{"formula": "Ni2Hf3Si2O4", "sg": "I4/mmm", "case": "double counting: following, bands: pbesol, kelvin: 600", "xc": "PBEsol+DMFT at 600 K", "magnetic-ion share of the DMFT DOS at the gap edge where that share is smaller (0 if gapless or if a wide band sets the gap) [%]": 0.00}
{"formula": "spinel zinc aluminum selenide", "xc": "r²SCAN", "bulk modulus B [GPa]": 76, "experimental value": "ZnAl2Se4 (defect chalcopyrite, I-4): bulk modulus = 43.7 GPa (second-order Birch-Murnaghan fit, high-pressure X-ray diffraction)"}